Computed values

- SnPb₂SSe₂ (P-3m1, no. 164): HSE06 hybrid DFT calculated E_gap 0.44 eV
- Cd2SnO4 (Pbam): GW (G0W0@r2SCAN) calculated E_gap 1.72 eV
- TlAsF₆ (thallium(I) hexafluoroarsenate) (R-3, no. 148), biaxially strained by +1.5% in the (11-20) plane: HSE06 hybrid DFT calculated E_gap 6.27 eV
- Nb₂MoPd (P4/mmm, no. 123): HISS calculated E_gap 0.00 eV
- Ca₄MgTe₅ (R-3m, no. 166): DD-r2SCANH calculated E_gap 2.81 eV
- Ba2AuP (Fm-3m), -1.5% biaxial strain in the (111) plane: DFT-LDA calculated E_gap 0.48 eV
- ordered Cd₀.₈Hg₀.₂S₀.₂Se₀.₈ (R3m, no. 160), +1.6% biaxial strain parallel to (0001), zero out-of-plane strain: DFT-LDA (remark: doubtful: the gap is so narrow that the bands may be crossed or inverted) calculated E_gap 0.12 eV
- PbF₄ (lead(IV) fluoride) (Fdd2, no. 43), cell parameters taken from ZrF₄: HSE06 hybrid DFT calculated E_gap 3.65 eV
- ScNi₄Zn (F-43m, no. 216): HISS calculated E_gap 0.00 eV
- MgHg2ZnS4 (I-42m): r2SCAN meta-GGA calculated E_gap 1.23 eV
- Nb₃S₂ (I4/mmm, no. 139): BEEF-vdW calculated E_gap 0.00 eV
- ordered Cd₀.₅Zn₀.₅O (P-4m2, no. 115): HSE06 hybrid DFT calculated E_gap 1.46 eV
- TaPdRhAl (I4/mmm): r2SCAN meta-GGA calculated E_gap 0.00 eV
- N₃SO₂F (fluorosulfonyl azide) (Cc, no. 9), at 1.5 gigapascals: MGGAC calculated E_gap 5.24 eV
- L10 PtCd: GGA-PBEsol calculated E_gap 0.00 eV
- Be₂Al₂Si₂P₃N₃ (P1, no. 1): evGW0@r2SCAN calculated E_gap 1.96 eV